We ran binary-encounter-Bethe (BEB) theory on G0W0 levels//ωB97X-D3(BJ) on gaseous InMe(OH2) (name: aqua(methyl)indium) (remark: not checked against measurements) and found that its electron energy at the peak of the ionisation cross section is 72 eV. We ran r²SCAN-D4/SMD//B3LYP-D4 with no outer waters on the aqueous conversion of [Hf(C2H3NO2)(OH)4]²⁻ (distorted octahedral, singlet, ligand bound by 1 O on N and 1 carbonyl O) to [Hf(C2H4NO2)(OH)5]²⁻ (octahedral, singlet, ligand bound by 1 O on N, protonated at amide N) (balanced by liquid water; ligand, in any protonation state: acetohydroxamate) (remark: not checked against measurements) and found that its ΔG° at 25 °C is 8.6 kJ mol⁻¹. When the recoil ejection of Zn from the surface of bare wurtzite ZnO(10-10) (Zn recoil at polar 50° from the outward normal, random open azimuth, Zn 0.34 Å below the topmost atom with 3 bonds to surface O atoms, 1.34 nm² slab cell, 0 K) is calculated with PBEsol on r²SCAN geometries (remark: not checked against measurements), the energy to remove a neutral Zn atom to infinity without relaxation is 6.28 eV. When one N2 molecule in HfAl₂O₅ with an amorphous structure (at one cell's bottleneck, in a ring of 4 Al, 2 Hf and 6 O atoms, centred 1.58 Å from the nearest atom of the undisturbed glass, closest contact N to O 2.06 Å, at the transition state) is calculated with r²SCAN+rVV10 (remark: a learned potential made the glass; bonds of the glass change; for the intact gas, which may also react with the glass; the gas is partly an ion, which semilocal DFT favours; one of the path's saddles is unconfirmed, so the barrier may be too low; a lower path may be missing), the highest harmonic eigenfrequency of the guest with the glass immobilised is 2260 1/cm, the 2nd highest guest harmonic frequency in the frozen-host approximation is 510 1/cm, the harmonic wavenumber ν̃ of the 3rd highest guest mode in a rigid glass matrix is 450 1/cm, the harmonic wavenumber ν̃ of the 4th highest guest mode in a rigid glass matrix is 330 1/cm and the harmonic wavenumber ν̃ of the 5th highest guest mode in a rigid glass matrix is 250 1/cm. We ran r²SCAN+rVV10//rev-vdW-DF2 on an adlayer of AlF on Al-terminated D023-ZrAl3(110) (1.47 nm² cell) (remark: not checked against measurements; lies above a mixture of thinner and denser layers in rev-vdW-DF2) and found that its mean adsorption energy (per adsorbate, negative for favorable adsorption) at a surface density of 2.0 nm⁻² is -2.28 eV, its mean adsorption energy (per adsorbate, negative for favorable adsorption) at a surface density of 4.1 nm⁻² is -2.27 eV, its mean adsorption energy (per adsorbate, negative for favorable adsorption) at a surface density of 6.1 nm⁻² is -2.31 eV and its mean adsorption energy (per adsorbate, negative for favorable adsorption) at a surface density of 8.2 nm⁻² is -2.36 eV. When one chlorine atom adsorbed on a 1T-phase ZrS₂ monolayer is calculated with r²SCAN+rVV10, the shortest distance to an S atom at the transition state of the lowest-barrier hop is 2.42 angstrom, the perpendicular height at the transition state for the most favourable hop, referenced to the clean surface's highest atom is 2.09 angstrom, the q_Bader at the saddle point of the easiest hop is -0.30 e and the abs(μ_spin) on the adatom (Hirshfeld, easiest-hop saddle) is 0.48 Bohr magnetons. We ran harmonic transition-state theory on r²SCAN+rVV10//rev-vdW-DF2 on the reaction Mo(CH2CHCHCH2)3* → Mo(CH2CHCHCH2)2(CH2CHCCH2)* + H* on Mo(110) precovered with 1.7 CH2CHCHCH2 per nm² (1.75 nm² cell) (remark: the same calculation in rev-vdW-DF2 missed its lab check on clean surfaces' barriers; any barrier to entering the layer is left out; may be too fast, as any rise to the separated fragments isn't counted) and found that its log10 of the reactive sticking coefficient at 300 °C, neglecting site blocking by the layer is 0.0. We ran binary-encounter-Bethe (BEB) theory on G0W0 levels//ωB97X-D3(BJ) on gaseous TiCl3(OCH2CF3) (name: trichloro(2,2,2-trifluoroethoxo)titanium) (remark: not checked against measurements) and found that its maximum total EI cross section is 21.7 Å² and its electron energy at the peak of the ionisation cross section is 85 eV. When splitting of chemisorbed CH₃O into adsorbed CH₃ and an oxygen adatom on Si-terminated Mo₅Si₃(110) is calculated with harmonic transition-state theory on rev-vdW-DF2 (remark: this method missed its lab check on barriers), the log₁₀ of the forward rate constant k_f (s⁻¹) at 200 °C is 1.5, the log₁₀ of the forward rate constant k_f (s⁻¹) at 300 °C is 3.8, the log₁₀ of the forward rate constant k_f (s⁻¹) at 400 °C is 5.5 and the log10 of the reverse rate constant in s⁻¹ at 300 °C, per site at unit coverages is -5.1. When the molecular solid Pb(C₄H₁₀NS)₂ (C₄H₁₀NS SMILES: CN(C)CC[S-]) (molecular crystal, P212121, Z = 4 (primitive cell)) is calculated with rev-vdW-DF2, the d_avg(Pb–S) is 2.691 angstrom, the d_avg(Pb–N) is 2.633 angstrom, the shortest S···H contact between neighbouring molecules is 2.78 angstrom, the nearest H–H distance between neighbouring molecules is 2.17 angstrom, the shortest C···H contact between neighbouring molecules is 2.82 angstrom and the shortest Pb···S contact between neighbouring molecules is 3.89 angstrom. When the reaction Rh(acac)(cod)* → Rh(cyclo[CH2CH2CHCHCH2CHCHCH])(acac)* + H* on Rh(111) precovered with 5.1 O per nm² (1.57 nm² cell, acac: acetylacetonate, cod: 1,5-cyclooctadiene) is calculated with r²SCAN+rVV10//rev-vdW-DF2 (remark: the same calculation in rev-vdW-DF2 missed its lab check on clean surfaces' barriers; any barrier to entering the layer is left out; the slab's lower magnetic state isn't used), the apparent activation energy relative to the gas-phase reactant is -1.85 eV. When the ligand transfer F* + HCl → Cl* + HF, which hands Cl to a top Y atom (originally bonded to 8 F) on (010) facet of YF₃ (1.66 nm² surface cell) is calculated with ωB97M-V//r²SCAN+rVV10 (remark: r2SCAN+rVV10 missed its lab check on barriers; a lower path may exist), the barrier height measured from the adsorbed state is 0.61 eV, the TS energy relative to separated reactants is 0.18 eV and the transition-state energy relative to the adsorbed products is 0.50 eV.